DFT results

Calculations on AuIrS2 [R-3m] with r2SCAN yield a formation energy of -0.44 eV per atom. Calculations on C10H6N4O4 [No. 14] with r²SCAN+rVV10 yield a formation energy of -0.03 eV per atom. Calculations on C13H11CuN3O2S [No. 2] with r²SCAN+rVV10 yield a formation energy of -0.14 eV per atom. With r2SCAN, we obtain for sodium praseodymium iron hydride (NaPrFeH6) [No. 156] a formation energy of -0.38 eV per atom. Calculations on Nb3IrPt2 intermetallic [No. 123] with r2SCAN yield a formation energy of -0.68 eV per atom. With r2SCAN, we obtain for Sr3Pd2Ag intermetallic [No. 62] a formation energy of -0.46 eV per atom. Calculations on barium calcium magnesium telluride (BaCa2MgTe4) [No. 63] with r²SCAN+rVV10 yield a formation energy of -1.71 eV per atom. With r²SCAN+rVV10, we obtain for Sr2TbPaP4 [P2/m] a formation energy of -1.54 eV per atom. With r2SCAN, we obtain for yttrium cobalt zinc germanide (YCoZnGe2) [No. 51] a formation energy of -0.40 eV per atom. With r2SCAN, we obtain for Y4SnC2S [No. 187] a formation energy of -1.09 eV per atom. Calculations on Ni3CoSe2S2 [No. 35] with r2SCAN yield a formation energy of -0.36 eV per atom. With r2SCAN, we obtain for Yb2Te2S2O13 [No. 2] a formation energy of -1.97 eV per atom.